| Compound | Symmetry | Case | Theory | Remark | Smallest-magnitude principal value of the ¹¹⁵In hyperfine tensor [MHz] | Intermediate-magnitude principal value of the ¹¹⁵In hyperfine tensor [MHz] | Principal ¹¹⁵In hyperfine coupling constant of largest magnitude [MHz] |
|---|---|---|---|---|---|---|---|
| bixbyite diindium trioxide | - | sulfur on the oxygen site, charge +1, spin 1/2, about C1 symmetry, nucleus: In with 6 O at 2.12 to 2.25 Å, 3.57 Å from the atom with the most spin | hybrid DFT (HSE06) | this charge is never the stable one; the isotropic part lacks core polarization | -50.7 | -51.2 | -55.1 |
| InGaZnO4 | P2/m | P on O's site, Ga and Zn ordered in rows, charge 0, spin 1/2, on the O site with 2 Ga and 2 Zn at a mean 2.03 Å, about Cs symmetry, nucleus: In with 6 O at 2.13 to 2.24 Å, 3.44 Å from the atom with the most spin | hybrid DFT (HSE06) | this charge is never the stable one; the isotropic part lacks core polarization | -34.4 | -34.5 | -34.7 |